Calculated properties

ZrTi₅ [P6̄2m], cell parameters taken from Ti₅Ta by r2SCAN meta-GGA → mean nearest-neighbour (NN) spacing 2.873 Å, average nearest-neighbor distance at the 12-coordinate Zr site 2.940 Å
NiPtHf₂Ge₂ [R3m], cell parameters taken from Ti₂PtNiGe₂ by HSE06 hybrid DFT → mean nearest-neighbour (NN) spacing 2.451 Å, mean first-shell distance at the Hf site 2.649 Å
orthorhombic SiS2 [Ibam], +3% uniaxial strain along [100], other dimensions held by HSE06+D3 → mean nearest-neighbour (NN) spacing 2.126 Å, shortest Si–neighbor distance in the first coordination shell 2.126 Å, d_max from Si to its first coordination shell 2.126 Å
GaMoOBr₄ [C2], cell parameters taken from MoGaOCl₄ by rVV10 → mean nearest-neighbour (NN) spacing 2.371 Å, mean first-shell distance at the Br site 2.518 Å
ordered Ga₀.₇₅Al₀.₂₅N [I4̄2m], uniaxially strained by -4.5% along [001], zero transverse strain by r2SCAN meta-GGA → mean nearest-neighbour (NN) spacing 1.883 Å, shortest Al–neighbor distance in the first coordination shell 1.859 Å, d_max from Al to its first coordination shell 1.859 Å
Fe3SnAl2 [P4/mmm], on the lattice of Fe3GaAl2 by DFT (PBEsol) → mean nearest-neighbour (NN) spacing 2.447 Å, average nearest-neighbor distance at the 8-coordinate Sn site 2.543 Å
Cu₂AgMg [P4/mmm], cell parameters taken from MgRhCu₂ by r2SCAN meta-GGA → mean nearest-neighbour (NN) spacing 2.615 Å, average nearest-neighbor distance at the 12-coordinate Ag site 2.655 Å
Sr2In2PAs [P-6m2], on the lattice of Sr2Au2PAs by r2SCAN meta-GGA → mean nearest-neighbour (NN) spacing 2.801 Å, average nearest-neighbor distance at the 3-coordinate In site 2.552 Å
Cu₂Ni₆C [Fm3̄m], cell parameters taken from Ni₆Zn₂C by r2SCAN meta-GGA → mean nearest-neighbour (NN) spacing 2.013 Å, average nearest-neighbor distance at the 12-coordinate Cu site 2.555 Å
Zn₄BeSeTe₄ [Imm2], (001) plane strained biaxially by +1.5%, remaining dimensions unchanged by r2SCAN meta-GGA → mean nearest-neighbour (NN) spacing 2.535 Å, shortest Te–neighbor distance in the first coordination shell 2.472 Å, d_max from Te to its first coordination shell 2.676 Å
Al₂PAsO₈ [Cmmm], strained +3.6% in shear between [001] and [100] by HSE06 hybrid DFT → mean nearest-neighbour (NN) spacing 1.741 Å, shortest P–neighbor distance in the first coordination shell 1.686 Å, d_max from P to its first coordination shell 1.734 Å
Au₆As₂O₆SeS [R3], cell parameters taken from Ag₆As₂O₆SeS by r2SCAN meta-GGA → mean nearest-neighbour (NN) spacing 1.875 Å, mean first-shell distance at the Au site 2.380 Å
Ga₂AlAu₃O₆ [C2/m], cell parameters taken from Ag₃AlGa₂O₆ by DFT (PBEsol) → mean nearest-neighbour (NN) spacing 1.975 Å, average nearest-neighbor distance at the 2-coordinate Au site 2.089 Å
ZnPt₂TiLa [I4̄m2], (100) plane strained biaxially by +2.25%, remaining dimensions unchanged by r2SCAN meta-GGA → mean nearest-neighbour (NN) spacing 2.745 Å, shortest La–neighbor distance in the first coordination shell 3.232 Å, d_max from La to its first coordination shell 3.244 Å
magnesium germanium nitride [R3̄m], uniaxially strained by +1% along [112̄0], zero transverse strain by DFT (PBEsol) → mean nearest-neighbour (NN) spacing 2.077 Å, shortest Ge–neighbor distance in the first coordination shell 2.036 Å, d_max from Ge to its first coordination shell 2.052 Å
Hg₃La₂Ba [P4/mmm], cell parameters taken from CaLa₂Hg₃ by r2SCAN meta-GGA → mean nearest-neighbour (NN) spacing 3.298 Å, average nearest-neighbor distance at the 8-coordinate Ba site 3.484 Å
Al₄Ga₄NAs₇ [R3m], cell parameters taken from In₄Al₄NAs₇ by r2SCAN meta-GGA → mean nearest-neighbour (NN) spacing 2.430 Å, average nearest-neighbor distance at the 4-coordinate Ga site 2.506 Å
delafossite silver gallium oxide [R3̄m], strained +1.5% in shear between [112̄0] and [0001] by HSE06 hybrid DFT → mean nearest-neighbour (NN) spacing 2.022 Å, shortest Ga–neighbor distance in the first coordination shell 1.997 Å, d_max from Ga to its first coordination shell 1.998 Å
MgHgS2 [R-3m], +1% biaxial strain in the (0001) plane, other dimensions held by r2SCAN meta-GGA → mean nearest-neighbour (NN) spacing 2.395 Å, shortest Mg–neighbor distance in the first coordination shell 2.625 Å, d_max from Mg to its first coordination shell 2.625 Å
Sr3Ta2O8 [R-3m], on the lattice of Ba3Ta2O8 by r2SCAN meta-GGA → mean nearest-neighbour (NN) spacing 2.038 Å, mean first-shell distance at the Sr site 2.708 Å
gallium vanadate [F4̄3m], cell parameters taken from AlVO₄ by HSE06 hybrid DFT → mean nearest-neighbour (NN) spacing 1.678 Å, average nearest-neighbor distance at the 4-coordinate Ga site 1.771 Å
ordered Ba₀.₇₅Sr₀.₂₅O [Pm3̄m], strained +3% in shear between [110] and [001] by r2SCAN meta-GGA → mean nearest-neighbour (NN) spacing 2.731 Å, shortest Sr–neighbor distance in the first coordination shell 2.731 Å, d_max from Sr to its first coordination shell 2.731 Å
AlGa₂AsSb₂ [P3m1], uniaxially strained by +2.25% along [0001], zero transverse strain by r2SCAN meta-GGA → mean nearest-neighbour (NN) spacing 2.578 Å, shortest Ga–neighbor distance in the first coordination shell 2.488 Å, d_max from Ga to its first coordination shell 2.702 Å
alpha-cristobalite GeO2 [P41212], +2.25% uniaxial strain along [100], other dimensions held by r2SCAN meta-GGA → mean nearest-neighbour (NN) spacing 1.744 Å, shortest O–neighbor distance in the first coordination shell 1.743 Å, d_max from O to its first coordination shell 1.747 Å